First-principles data

the Ta-Pt-Al compound TaPtAl (No. 216) was studied in HSE, where its bulk modulus equals 193 GPa.

Within GGA-PBEsol, tetragonal calcium tungstate is found to have a bulk modulus of 81 GPa. In experiments on it, the bulk modulus is 80.54 GPa (tetragonal, 293 K, adiabatic, Hill average of single-crystal elastic constants).

the Y-Lu-Sc-Pd compound YLu2Sc3Pd6 (No. 71) was studied in GGA-PBEsol, where its bulk modulus equals 115 GPa.

ReSTe (No. 2) was studied in PET-MAD-S 1.6+D3(BJ) (machine-learned potential), where its bulk modulus equals 48 GPa.

Within SevenNet-l3i5 (machine-learned potential), NaSrBO3 (sodium strontium orthoborate) (No. 12) is found to have a bulk modulus of 72 GPa.

Within MEAM (force field), the Co-Cu compound Co8Cu (No. 139) is found to have a bulk modulus of 190 GPa.

TaNb3Cr3 (P6mm) was studied in PET-OMat-S (machine-learned potential), where its bulk modulus equals 211 GPa.

V3CrPt12 (Im-3m) was studied in SevenNet-l3i5 (machine-learned potential), where its bulk modulus equals 222 GPa.

Within SevenNet-l3i5 (machine-learned potential), the Hf-Nb-Ag compound Hf2NbAg (No. 123) (remark: doubtful: it relaxed to a cell whose proportions differ from the given one's by over 8%) is found to have a bulk modulus of 121 GPa.

Sc6PAs5 (C2/m) was studied in PET-OMat-S (machine-learned potential), where its bulk modulus equals 84 GPa.

GaAl2As2Sb (No. 44) was studied in PET-OMat-S (machine-learned potential), where its bulk modulus equals 58 GPa.

Within PET-OMAD-S (machine-learned potential), Pd8SbP2 (No. 12) is found to have a bulk modulus of 166 GPa.

the Zr-Ru-Fe compound Zr5RuFe4 (No. 123) was studied in MACE-MPA-0 (machine-learned potential), where its bulk modulus equals 139 GPa.

the lanthanum zinc gallium germanide LaZn2GaGe (No. 44) was studied in GGA-PBEsol, where its bulk modulus equals 81 GPa.

the Sr-Pd-Ag compound Sr2PdAg (No. 225) was studied in GGA-PBEsol, where its bulk modulus equals 41 GPa.

the scandium indium sulfide Sc2InS (No. 160) was studied in GGA-PBEsol, where its bulk modulus equals 81 GPa.

Within MACE-MPA-0 (machine-learned potential), Ba4ZrTa3O12 (R-3m) is found to have a bulk modulus of 103 GPa.

Within PET-OMAD-S (machine-learned potential), Sr2Pd4As3 (I-4m2) is found to have a bulk modulus of 92 GPa.

the Sr-Sc-Zn compound SrSc4Zn5 (No. 123) was studied in PET-OMat-S (machine-learned potential), where its bulk modulus equals 60 GPa.

bcc molybdenum was studied in SG4, where its bulk modulus equals 281 GPa. As measured, it has a bulk modulus of 262.6 GPa (bcc, 298 K).

the potassium sodium vanadium oxide KNa2VO4 (No. 121) was studied in GGA-PBEsol, where its bulk modulus equals 43 GPa.

Within GGA-PBEsol, the Rh-Sn compound Rh3Sn4 (No. 12) is found to have a bulk modulus of 126 GPa.

Within GGA-PBEsol, the La-Ir-Rh compound La3Ir7Rh2 (No. 166) is found to have a bulk modulus of 205 GPa.

the W-Ni compound W6Ni7 (No. 166) was studied in GGA-PBEsol, where its bulk modulus equals 298 GPa.